formula	case	functional	remark	E_mig [eV]	ΔV_m (> 0 if the migration barrier rises under compression) [Å³]
quartz-type germanium oxide	interstitial Fe (Feᵢ) diffusion, path: the lowest for long-range travel along one line, charge +3	r2SCAN meta-GGA	not checked against measurements	0.39	3.6